We ran PBEsol on tetragonal Si<sub>5</sub>C<sub>3</sub>Ge<sub>2</sub> (I-4m2) (+3.6% axial strain in the [001] direction) (remark: doubtful) and found that its energy relative to the unstrained cell is 9.088 meV/atom. We ran LDA on tetragonal Mg<sub>2</sub>ZnO<sub>3</sub> (I4/mmm) (biaxially strained by -0.75% in the (001) plane) and found that its energy relative to the unstrained cell is 1.071 meV/atom and its mean in-plane stress, positive in tension is -2.501 GPa.